Computed values

monoclinic Mo₂CoNiPt₃ in Cm / DFT-r2SCAN / crystal density 15.20 g cm⁻³ / formation energy with respect to competing phases 15 meV atom⁻¹ / cohesive energy Ec 5.64 eV/atom / density of states at the Fermi level 0.67 per eV per atom
C49 HfSi2 in Cmcm, no spin / DFT-r2SCAN / crystal density 8.02 g cm⁻³ / cohesive energy Ec 5.79 eV/atom / density of states at the Fermi level 0.21 per eV per atom [lab value: HfSi2 (Cmcm): density = 7.98 g/cm³]